Computed values

MgIrIn4 (Pmma) | r2SCAN | 5d orbital population per Ir atom (occupied states) 8.2 | occupied Ir 5d band center relative to the Fermi level -2.82 eV | 5s orbital population per In atom (occupied states) 1.1 | occupied In 5s band center relative to the Fermi level -5.80 eV | 5p orbital population per In atom (occupied states) 2.2 | occupied In 5p band center relative to the Fermi level -3.50 eV
hexagonal Co3SnGe2 (#191) | r2SCAN | N(EF) with SOC 0.32 per eV per atom
Ta3NbFe8 (R3m) | r2SCAN | elastic constant C11 336 GPa | elastic constant C12 126 GPa | elastic constant C13 119 GPa | elastic constant C33 347 GPa | elastic constant C44 91.1 GPa | elastic constant C14 -16.0 GPa
Mg6NiCoO8 (P4/mmm) | r2SCAN+U | elastic constant C11 319 GPa | elastic constant C12 102 GPa | elastic constant C13 104 GPa | elastic constant C33 320 GPa | elastic constant C44 134 GPa | elastic constant C66 139 GPa